Calculated properties

| Crystal | Space group | Method | Result |
|---|---|---|---|
| L12 Cu3Al | Pm-3m | revTPSS | net magnetization 0.00 μB per atom |
| Cu2Mn3O8 (100) surface | C2/m, #12 | r2SCAN | γ_surf 0.64 J/m2 |
| Y4In2O | I4/mmm | r2SCAN, harmonic | lowest Γ-point optical phonon frequency (r2SCAN, negative if imaginary) 56 cm^-1; max. phonon frequency at q = 0 (r2SCAN, without NAC) 410 cm^-1; ω_min at cell-doubling q-points (r2SCAN, negative if imaginary) 20 cm^-1; frequency of the leading phonon instability in r²SCAN (negative, 0 if no mode is unstable) 0 cm^-1; maximum phonon wavenumber at the r2SCAN level 450 cm^-1; first moment of the normalized r2SCAN phonon density of states 148 cm^-1 |
| ordered Mg0.25Zn0.75O (210) surface | Pmn2_1, #31 | r2SCAN+rVV10 | E_vac − E_VBM (semilocal DFT) 6.12 eV; electron affinity (semilocal DFT) 4.21 eV |